DFT results

Sn(SO₃)₂ [P2₁/c, no. 14], Er dopant on a Sn site, in the growth that favours it most / r2SCAN with HSE06 band edges (remark: further charges may be stable) / formation energy with Fermi level at valence band top (charge 0) 1.69 eV / formation energy with Fermi level at valence band top (charge -1) 3.67 eV
Lu₃B₅O₁₂ [Pmna, no. 53], N dopant on an O site, site 4g at 0.25 0.66 0.25, in the growth that favours it most / r2SCAN with HSE06 band edges (remark: further charges may be stable) / formation energy with Fermi level at valence band top (charge 0) 2.89 eV / formation energy with Fermi level at valence band top (charge -1) 4.93 eV
Cd₂ZnTe₂Se [Cmc2₁, no. 36], F dopant on a Se site, in the growth that favours it most / r2SCAN+rVV10 with HSE06 band edges / formation energy with Fermi level at valence band top (charge +1) 0.30 eV / formation energy with Fermi level at valence band top (charge 0) 1.89 eV / formation energy with Fermi level at valence band top (charge -1) 2.70 eV
Ta₂PdS₆ [C2/m, no. 12], P dopant on a S site, site 4i at 0.01 0 0.24, in the growth that favours it most / r2SCAN+rVV10 with HSE06 band edges / formation energy with Fermi level at valence band top (charge +1) 2.25 eV / formation energy with Fermi level at valence band top (charge 0) 1.85 eV / formation energy with Fermi level at valence band top (charge -1) 1.90 eV